First-principles data

Task: estimate the WC result for Ti3Pt intermetallic (Pm-3m, No. 221).
Answer: DOS within ~0.2 eV of EF 1.572 states/eV per atom and avg. Fermi velocity vF 2.396 10⁵ m/s

Task: estimate the TASK result for C6H8O2 (C2/c, No. 15) (at 2 GPa).
Answer: computed bandgap 3.0 eV

Task: estimate the r2SCAN+SOC result for In3As2Sb (Immm, No. 71).
Answer: DOS within ~0.2 eV of EF 0.515 states/eV per atom

Task: estimate the MACE-MPA-0 (machine-learned potential) result for Ir3Rh3Al2 (Pmmm).
Answer: bulk modulus B 251 GPa

Task: estimate the LDA result for CrFeIr2 intermetallic (Pmmm, No. 47).
Answer: lowest zone-center optical phonon frequency (negative if imaginary) 113.7 cm⁻¹

Task: estimate the HSE06 result for the barium scandium oxide BaSc4O7 (Pmn2_1, No. 31) (lattice fixed to that of BaGa4O7).
Answer: computed minimum direct energy gap 5.986 eV and median optical transition energy 9.917 eV

Task: estimate the HSE06 result for La2Ni3ZnSb4 (P-4m2) (remark: doubtful: the average over energy may be far from the value at the Fermi level itself, and can even change the other way).
Answer: DOS within ~0.2 eV of EF 0.266 states/eV per atom

Q: What does r2SCAN give for Rh2CoBi (I4/mmm) (spins up-up-down)?
A: The DOS within ~0.4 eV of EF is 0.449 states/eV per atom, the DOS spin polarization near EF is -2.93 %, the highest spin moment of any atom is 2.113 μB and the energy relative to the state initialized with parallel spins is 73.10 meV per Co atom.

Q: What does LDA give for Ca5Pt4 intermetallic (C2/m, No. 12) (biaxially strained by +0.75% in the (001) plane)?
A: The computed bandgap is 0.0 eV.

Q: What does evGW0@r2SCAN give for SiN (Pnnm, No. 58)?
A: The computed bandgap is 3.3 eV.

Task: estimate the PBEsol+SOC result for FeCoPd6 intermetallic (P4/mmm, No. 123) (biaxially strained by -2.25% in the (001) plane).
Answer: DOS within ~0.2 eV of EF 1.272 states/eV per atom, highest spin moment of any atom 3.175 μB and max. abs. orbital moment on a single atom 0.142 μB

Task: estimate the PBEsol result for an ultrathin sheet of cadmium tin oxide CdSn5O6 (under an in-plane biaxial strain of +0.8%) (remark: doubtful).
Answer: E_vac − E_CBM 3.2 eV

Task: estimate the PET-MAD-S 1.6 (machine-learned potential) result for Ag3Al5 (Cm) (-2% biaxial strain in the (001) plane).
Answer: mean atomic volume 16 Å^3/atom

Q: What does PBEsol give for Al4GeO4 (Cmc21)?
A: The E_onset (α = 10 μm⁻¹) is 3.560 eV, the reflectance (589 nm) is 15.69 %, the RI at 589 nm is 2.312, the absorption index k at 589 nm is 0.000, the RI at 193 nm is 1.408 and the absorption index k at 193 nm is 1.171.

Task: estimate the LDA result for the calcium iridium gallium oxide Ca2IrGaO6 (C2/m, No. 12) (remark: doubtful: the cells may be in different spin or electronic states, so their differences needn't come from the stated change).
Answer: DOS within ~0.2 eV of EF 0.715 states/eV per atom

Q: What does PBEsol give for CdMnTe2 (Cm) (+1% biaxial strain in the (001) plane)?
A: The mean atomic volume is 32 Å^3/atom.